DFT results

Crystal, Space group, Functional, Remark, Result
orthorhombic Pt5ZnAl2, Cmmm, r²SCAN, -, volumetric mass density 15.71 g/cc; E_hull (compound itself excluded from the hull) 4 meV/atom; atomization energy per atom 5.45 eV/atom; density of states at the Fermi energy 0.14 per eV per atom
cubic Fe9Co7 (110), Pm-3m, r²SCAN, -, adsorption energy of intact H2O (r²SCAN) -0.59 eV
rhombohedral Tl4SrCl6, R-3c, r2SCAN+rVV10, -, cell volume per atom 31 Å³ per atom
tetragonal RbCuF5, P4/mmm, r²SCAN, -, cell volume per atom 16 Å³ per atom
Tb2MgGe2, P4/mbm, GGA-PBEsol, -, cell volume per atom 22 Å³ per atom
rhombohedral NiPt7N16, R-3, r²SCAN, -, compression modulus 305 GPa
hexagonal La3AgSiS7, P63, r²SCAN, -, E_f -1.9 eV/atom
triclinic Zr11VO24, P1, HSE, the magnetic order is undecided, net magnetization 0.0 μB per atom